DFT results

Q: What does DFT (LDA) give for Lu4Te3S3O in No. 5 (remark: doubtful: it includes the strain energy of another functional's geometry)?
A: The ΔE_mix vs. C2/m Lu4Te3S4 and C2/m Lu4Te3O4 is 76.16 meV per atom.

Task: estimate the DFT-r2SCAN result for Sc4CN(010) surface in No. 12 (4.9 Å film).
Answer: work function φ 3.12 eV

Q: What does DFT (LDA) give for a nanosheet of Bi4ScSbTe9 in No. 8 (2 layers) (remark: doubtful)?
A: The VBM depth below vacuum is 5.43 eV.

Q: What does DFT-r2SCAN give for PbCs2BrI3(010) surface in No. 71 (9.3 Å film)?
A: The surface energy is 0.11 J m-2.

Q: What does DFT-r2SCAN give for Li4SeO5(001) surface in No. 15 (3.9 Å film)?
A: The surface energy is 0.77 J m-2.

Q: What does GAM give for Cu10Au5Ag in No. 71?
A: The electronic density of states near the Fermi level (within about 0.4 eV) is 0.280 states/eV per atom and the ΔE_mix vs. Cmmm Au3Cu5 and Cmmm Ag3Cu5 is -5.917 meV per atom.

Q: What does DFT-r2SCAN give for TiWNb2O8(010) surface in No. 65 (3.4 Å film)?
A: The average nearest-neighbor distance ⟨d_NN⟩ is 1.933 Å, the height difference between the highest and lowest nuclei in the film is 2.554 Å and the shortest interatomic distance is 1.922 Å.

Q: What does PET-OMat-S (machine-learned potential) give for Bi3AsSe2 in No. 15 (remark: doubtful: it relaxed to a cell whose proportions differ from the given one's by over 8%)?
A: The V/N is 28.1 Å³/atom.

Task: estimate the DFT-r2SCAN result for a neutral missing nickel atom (v(Ni)) (next to 8 Ni and 4 Ta) in InNi6Ta in No. 123 (32-atom cell).
Answer: mean outward relaxation of the nearest neighbours around the defect -0.024 Å and maximum change in position of a host atom 0.057 Å

Task: estimate the DFT-HSE06 result for CdAuKS2 in No. 13.
Answer: calculated maximum bandgap in the neighbourhood of the Fermi energy 2.964 eV and calculated E_LUMO − E_HOMO 2.964 eV

Q: What does DFT (LDA) give for the (110) surface of TaWSi4 in P4/mmm (6.8 Å film)?
A: The work function φ is 4.71 eV.

Q: What does PET-OMAD-S (machine-learned potential) give for neutral antisite indium on the niobium sublattice (In(Nb)) in NbTaIn2N4 in No. 187 (32-atom cell, from the pure elements)?
A: The energy of formation is 4.72 eV.

Task: estimate the v2-sregTM result for FeMn3Y2Ge4 in No. 21.
Answer: net magnetization 0.75 Bohr magnetons per atom

Q: What does DFT-r2SCAN give for a neutral missing phosphorus atom (v(P)) (site 2 of 2) in Al4NP2As in No. 8 (32-atom cell, from the pure elements) (remark: doubtful: it includes the strain energy of another functional's geometry)?
A: The energy of formation is 3.71 eV.

Q: What does DFT-HSE06 give for AlGaFe in No. 107?
A: The calculated lowest direct band-gap energy E_dir is 1.548 eV.

Q: What does r2SCAN+rVV10 give for a nanosheet of Nb2ZrTe6 in No. 12 (2 layers)?
A: The work function φ is 4.93 eV.

Task: estimate the DFT-PBEsol result for a phosphorus atom occupying a carbon lattice site (P(C)) (next to 3 Hf and 3 Nb) in Nb2TaHfC4 in No. 160 (1 in 16).
Answer: electronic density of states near the Fermi level (within about 0.4 eV) 0.286 states/eV per atom

Task: estimate the HSE12s result for Al2AgV(110) surface in No. 123 (9.7 Å film).
Answer: calculated bandgap energy 0.00 eV

Q: What does DFT (LDA) give for a sheet of BiSb3SeTe5 in Cm (1 layer)?
A: The calculated bandgap energy is 0.74 eV.

Task: estimate the DFT-HSE06 result for a (11-20) surface slab of CuMgAs (about 8 Å thick (on the ordered crystal's own axes), with Hg for the outermost Mg).
Answer: CBM depth below vacuum 4.30 eV

Q: What does r2SCAN+D3(BJ)-ATM give for a neutral missing indium atom (v(In)) (site 2 of 3) in GaIn3Cu2 in No. 115 (24-atom cell, from the pure elements) (remark: doubtful: it includes the strain energy of another functional's geometry)?
A: The energy of formation is 1.40 eV.

Q: What does DFT-HSE06 give for lithium niobate-type TiMgO3(11-20) surface (5.1 Å film)?
A: The calculated lowest direct band-gap energy E_dir is 5.054 eV.
When bulk TiMgO3 (R-3) is measured, the band gap is 3.7 eV (298 K).

Q: What does PET-MAD-S 1.6 (machine-learned potential) give for a neutral missing tellurium atom (v(Te)) (site 1 of 2) in Sc4SbTe3 in No. 139 (32-atom cell, from the pure elements)?
A: The energy of formation is 3.65 eV.

Q: What does HSE12s give for InIr2Ca2 in No. 127?
A: The calculated bandgap energy is 0.00 eV.

Q: What does HSE12 give for TiZrC2(11-20) surface in No. 166 (9.5 Å film)?
A: The electronic density of states near the Fermi level (within about 0.2 eV) is 0.120 states/eV per atom.

Task: estimate the PET-OMAD-S (machine-learned potential) result for Sn2GeTe4 in No. 12.
Answer: bulk elastic modulus 41 GPa

Task: estimate the DFT-PBEsol result for Cd substituting for Al in Sr3Al2Si2 in C2/m (1 in 10).
Answer: ΔE_sub 0.24 eV

Q: What does rVV10 give for a sheet of IrPS3Se in C2/m (2 layers)?
A: The VBM depth below vacuum is 5.77 eV.

Task: estimate the DFT-HSE06 result for RuCo2Ni3Al6 in P2/m (remark: doubtful).
Answer: formation energy per atom -0.71 eV atom⁻¹

Q: What does PET-OMAD-S (machine-learned potential) give for ZnCd3MgS3Se2 in No. 8?
A: The formation energy per atom is -0.76 eV atom⁻¹.

Task: estimate the DFT-HSE06 result for a neutral missing hafnium atom (v(Hf)) (site 1 of 2) in AlHf4C2Te in No. 187 (32-atom cell).
Answer: electronic density of states near the Fermi level (within about 0.4 eV) 0.249 states/eV per atom

Q: What does DFT-PBEsol give for a sulfur atom occupying an arsenic lattice site (S(As)) (site 1 of 5) in Al5In2P2As5 in No. 160 (1 in 20)?
A: The ΔE_sub is 0.01 eV.